Simulation summary

C₂H₄N₂O₂ (P2₁/c) / r2SCAN+rVV10 / nearest neighbours (H–N): 1.01 Å / nearest neighbours (C–H): 1.08 Å / nearest neighbours (O–N): 1.25 Å
Cu₃Sc₃GeSi₂ (P-62m) / r²SCAN / nearest neighbours (Cu–Si): 2.45 Å / nearest neighbours (Cu–Ge): 2.55 Å / nearest neighbours (Sc–Si): 2.75 Å
PtPdRhMo (P4mm) / r²SCAN / nearest neighbours (Mo–Rh): 2.65 Å / nearest neighbours (Mo–Pt): 2.75 Å / nearest neighbours (Pd–Pd): 2.75 Å
TiPd3Zn (C2/m) / r²SCAN / nearest neighbours (Pd–Zn): 2.60 Å / nearest neighbours (Ti–Pd): 2.68 Å / nearest neighbours (Pd–Pd): 2.69 Å